Computed values

B4NP2As [Cm], (010) surface, 7.6 Å film by DFT-r2SCAN => E_vac − E_VBM 5.68 eV
In2STe2(100) surface [Imm2], 4.4-Å-thick slab by DFT-PBEsol => E_vac − E_VBM 5.56 eV
Cd4ZnSSe4(11-20) surface [R3m], 8.4-Å-thick slab by DFT (LDA) => E_vac − E_VBM 5.85 eV
Ba2CaS3(100) surface [Immm], 4.3-Å-thick slab by TASK => E_vac − E_VBM 4.14 eV
pyrite PdN2 [Pa-3], (001) surface, 7.3 Å film by HISS => E_vac − E_VBM 4.63 eV
Hf2PtSi2(100) surface [P4/mbm], 6.3-Å-thick slab by HSE03+SOC (remark: doubtful: this k-mesh is coarse for a metal) => E_vac − E_VBM 4.01 eV
Cs2K2HgSb2(11-20) surface [R-3m], 9.1-Å-thick slab by DFT (LDA) => E_vac − E_VBM 2.38 eV
LaAgOSe(100) surface [P4/nmm], 10.2-Å-thick slab by HISS => E_vac − E_VBM 4.30 eV
In2Ga2Se3Te, nanosheet by DFT-PBEsol (remark: doubtful) => E_vac − E_VBM 5.96 eV
Ag2HgGeS3Te(010) surface [Cm], 8.0-Å-thick slab by WC => E_vac − E_VBM 5.73 eV
MgPbSe2(100) surface [C2/m], 4.0-Å-thick slab by DFT-HSE06 => E_vac − E_VBM 5.23 eV
YAuO2(11-20) surface [R-3m], 12.4-Å-thick slab by r²SCAN+D3(BJ) => E_vac − E_VBM 4.48 eV
NaCdAs(110) surface [F-43m], 9.2-Å-thick slab by DFT (LDA) => E_vac − E_VBM 3.64 eV
SrPdTe [P-6m2], (11-20) surface, 6.9 Å film by DFT-HSE06 => E_vac − E_VBM 4.31 eV
Ca2Ti3O8(110) surface [C2/m], 10.4-Å-thick slab by DFT-HSE06 => E_vac − E_VBM 7.03 eV
ScCuSSe(100) surface [C2/m], 6.2-Å-thick slab by DFT-HSE06 => E_vac − E_VBM 5.20 eV